Simulation summary

GGA-PBEsol gives a Na3CoO2(100) slab [P42/mnm] (film thickness 13.9 Å) an ionization potential of 2.3 eV. GGA-PBEsol predicts that a Ba2SnTe3(001) slab [C2/c] (film thickness 9.0 Å) has an ionization potential of 3.9 eV. PBE0@PBE gives a Ba2HfO4(001) slab [I4/mmm] (film thickness 13.3 Å) an ionization potential of 5.3 eV. TM predicts that V_{Se} (q = 0) (site 6 of 6) in a sheet of PdCo2Ta4Se12 (supercell size: 38 atoms) has an ionization potential of 5.2 eV.